Computed values

| Formula | Space group | System | Functional | Remark | Electron effective mass [m₀] |
|---|---|---|---|---|---|
| KLiCu2Br4 | I222, no. 23 | - | PBEsol+D3(BJ) | - | 0.52 |
| Cs4Mg2Cd2Sb3As | Fmm2, no. 42 | - | DFT (PBEsol) | doubtful: the gap is so narrow that the bands may be inverted | 0.16 |
| ordered W0.2Mo0.8S2 | Cm, no. 8 | - | r2SCAN+D3(BJ) | doubtful | 0.67 |
| Cd3Mg2ZnSe5Te | Cm, no. 8 | - | DFT (PBEsol) | - | 0.10 |
| Cd5S2Te3 | Imm2 | - | DFT (r2SCAN) | - | 0.10 |
| pyrite-type platinum diarsenide | - | - | DFT (PBEsol) | doubtful: the gap is so narrow that the bands may be inverted | 0.12 |
| BiAs3S6 | P21/m, no. 11 | - | N12 | - | 0.47 |
| MgIn2SeSTe2 | P1, no. 1 | - | mBEEF | - | 0.23 |
| Ge2BiSbSe5 | Cm, no. 8 | - | DFT (r2SCAN) | - | 0.16 |
| MgBe5NiO8 | Immm, no. 71 | - | hybrid DFT (HSE06) | doubtful | 0.87 |
| BaSnS3 | C2/m, no. 12 | - | mTASK | - | 0.64 |
| BeZnTe2 | Pmc21, no. 26 | - | DFT (PBEsol) | - | 0.31 |
| GaGeO3 | P-31m | - | mBJ | - | 0.36 |
| Y2Ga4ScAlN8 | Amm2, no. 38 | - | DFT (PBEsol) | - | 0.24 |
| BaSr2V2O8 | R3m, no. 160 | - | MS0 | - | 2.12 |
| Ca4GeTe2S3 | C2, no. 5 | - | DFT (PBEsol) | doubtful | 0.46 |
| Mo4S2TeSe5 | Pm | - | rVV10 | doubtful | 0.65 |
| BaGe7As10P2 | P-1, no. 2 | - | DFT (PBEsol) | doubtful | 0.45 |
| Cu4MoW3O14 | P1, no. 1 | - | DFT (r2SCAN) | doubtful | 3.53 |
| GeSe | R-3m | sheet, 1 layer | rVV10 | - | 0.33 |
| strontium trisulfide | P-421m, no. 113 | - | mBEEF | - | 0.67 |
| Sr3STeSe | P2/m, no. 10 | - | PBEsol+D3(BJ) | doubtful | 0.35 |
| Cs2MoOF5 | I4mm | - | DFT (r2SCAN) | - | 5.58 |
| Al8N4AsP3 | Cm, no. 8 | - | DFT (r2SCAN) | doubtful | 0.26 |